{"compound": "NiPt5", "space_group": "P4/mmm", "method": "DFT-LDA", "remark": "doubtful", "MAE (positive for easy axis) [meV/atom]": 0.005, "magnetocrystalline anisotropy constant K (K > 0 for an easy axis) [MJ/m³]": 0.057}
{"compound": "orthorhombic TaFeIrNi", "space_group": "Pmmm", "method": "DFT-LDA", "remark": "doubtful", "MAE (positive for easy axis) [meV/atom]": 0.063, "magnetocrystalline anisotropy constant K (K > 0 for an easy axis) [MJ/m³]": 0.801}
{"compound": "tetragonal MnCu3Al2", "space_group": "P4/mmm", "method": "DFT (PBEsol)", "remark": "not the ground state; doubtful", "MAE (positive for easy axis) [meV/atom]": -0.002, "magnetocrystalline anisotropy constant K (K > 0 for an easy axis) [MJ/m³]": -0.026}
{"compound": "trigonal CoPt2Cu2", "space_group": "P-3m1", "system": "uniaxial [0001] strain of -2.4%", "method": "DFT (PBEsol)", "remark": "doubtful", "MAE (positive for easy axis) [meV/atom]": 0.058, "magnetocrystalline anisotropy constant K (K > 0 for an easy axis) [MJ/m³]": 0.729}